First-principles data

DFT (r2SCAN) gives SrIn2Ga2 (space group I4/mmm, No. 139) a lightness in the CIE L*a*b* color space of 83, a CIELAB a* of -2, a CIELAB yellow-blue coordinate b* of -2 and a CIELAB chroma C* of 3.
DFT (r2SCAN) gives DyOs2Si2 (space group I4/mmm, No. 139) a lightness in the CIE L*a*b* color space of 67, a CIELAB a* of 2, a CIELAB yellow-blue coordinate b* of 1 and a CIELAB chroma C* of 2.
DFT (r2SCAN) gives Au2GaBi (space group R-3m, No. 166) a lightness in the CIE L*a*b* color space of 89, a CIELAB a* of 2, a CIELAB yellow-blue coordinate b* of 2 and a CIELAB chroma C* of 3.
DFT (r2SCAN) predicts that WMo2MnB4 (space group Amm2, No. 38) has a lightness in the CIE L*a*b* color space of 80, a CIELAB a* of -1, a CIELAB yellow-blue coordinate b* of 5 and a CIELAB chroma C* of 5.
DFT (r2SCAN) gives Cu2Au2Ga (space group C2/c, No. 15) a lightness in the CIE L*a*b* color space of 87, a CIELAB a* of 3, a CIELAB yellow-blue coordinate b* of 12 and a CIELAB chroma C* of 12.
DFT (r2SCAN) gives TaNb2Au (space group Cmmm) a lightness in the CIE L*a*b* color space of 81, a CIELAB a* of 3, a CIELAB yellow-blue coordinate b* of 4 and a CIELAB chroma C* of 5.
DFT (r2SCAN) predicts that Pd4Au5Bi (space group C2/m, No. 12) has a lightness in the CIE L*a*b* color space of 82, a CIELAB a* of 1, a CIELAB yellow-blue coordinate b* of 5 and a CIELAB chroma C* of 5.
DFT (r2SCAN) gives Sr6Ag5Sn (space group Cmmm) a lightness in the CIE L*a*b* color space of 76, a CIELAB a* of 0.00, a CIELAB yellow-blue coordinate b* of 6 and a CIELAB chroma C* of 6.
DFT (r2SCAN) predicts that NbMo8 (space group I4/mmm, No. 139) has a lightness in the CIE L*a*b* color space of 81, a CIELAB a* of 0.00, a CIELAB yellow-blue coordinate b* of 0.00 and a CIELAB chroma C* of 0.00.
DFT (r2SCAN) predicts that SrRu2Ga2C (space group P4/mmm, No. 123) has a lightness in the CIE L*a*b* color space of 75, a CIELAB a* of 3, a CIELAB yellow-blue coordinate b* of 6 and a CIELAB chroma C* of 6.
DFT (r2SCAN) gives Ti3Rh4In (space group R-3m, No. 166) a lightness in the CIE L*a*b* color space of 73, a CIELAB a* of 1, a CIELAB yellow-blue coordinate b* of -4 and a CIELAB chroma C* of 4.
DFT (r2SCAN) gives SrNi10P6 (space group Pnma, No. 62) a lightness in the CIE L*a*b* color space of 78, a CIELAB a* of 1, a CIELAB yellow-blue coordinate b* of 6 and a CIELAB chroma C* of 6.
DFT (r2SCAN) gives LaAgAsO (space group P4/nmm, No. 129) a lightness in the CIE L*a*b* color space of 51, a CIELAB a* of -3, a CIELAB yellow-blue coordinate b* of -16 and a CIELAB chroma C* of 16.
DFT (r2SCAN) gives CaMgPd2 (space group P4/mmm, No. 123) a lightness in the CIE L*a*b* color space of 85, a CIELAB a* of -4, a CIELAB yellow-blue coordinate b* of 9 and a CIELAB chroma C* of 10.
DFT (r2SCAN) gives NbCr (space group Pm-3m, No. 221) a lightness in the CIE L*a*b* color space of 81, a CIELAB a* of -1, a CIELAB yellow-blue coordinate b* of -1 and a CIELAB chroma C* of 2.
DFT (r2SCAN) gives Nb3Mo3AlSn (space group R3) a lightness in the CIE L*a*b* color space of 80, a CIELAB a* of 1, a CIELAB yellow-blue coordinate b* of -2 and a CIELAB chroma C* of 2.
DFT (r2SCAN) predicts that Nb2PtGa (space group Pmmm, No. 47) has a lightness in the CIE L*a*b* color space of 80, a CIELAB a* of -1, a CIELAB yellow-blue coordinate b* of 0.00 and a CIELAB chroma C* of 1.
DFT (r2SCAN) gives Ti2Pt9Ge (space group P4/mmm, No. 123) a lightness in the CIE L*a*b* color space of 82, a CIELAB a* of -1, a CIELAB yellow-blue coordinate b* of -2 and a CIELAB chroma C* of 3.
r²SCAN+rVV10 predicts that barium titanium selenide (BaTiSe3) (space group Cmc21, No. 36) has a lightness in the CIE L*a*b* color space of 64, a CIELAB a* of 4, a CIELAB yellow-blue coordinate b* of 3 and a CIELAB chroma C* of 5.
DFT (r2SCAN) predicts that CsCoOsP2 (space group I-4m2, No. 119) has a lightness in the CIE L*a*b* color space of 72, a CIELAB a* of -5, a CIELAB yellow-blue coordinate b* of 4 and a CIELAB chroma C* of 6.
DFT (r2SCAN) gives Fe6RhIr (space group P4/mmm, No. 123) a lightness in the CIE L*a*b* color space of 81, a CIELAB a* of 0.00, a CIELAB yellow-blue coordinate b* of 8 and a CIELAB chroma C* of 8.
DFT (r2SCAN) predicts that LaPtP (space group P63/mmc, No. 194) has a lightness in the CIE L*a*b* color space of 67, a CIELAB a* of -2, a CIELAB yellow-blue coordinate b* of 1 and a CIELAB chroma C* of 2.
DFT (r2SCAN) predicts that V4GeC2P (space group P-6m2) has a lightness in the CIE L*a*b* color space of 76, a CIELAB a* of 0.00, a CIELAB yellow-blue coordinate b* of 6 and a CIELAB chroma C* of 6.
DFT (r2SCAN) predicts that La12ZnSi5 (space group Immm) has a lightness in the CIE L*a*b* color space of 80, a CIELAB a* of -2, a CIELAB yellow-blue coordinate b* of 5 and a CIELAB chroma C* of 5.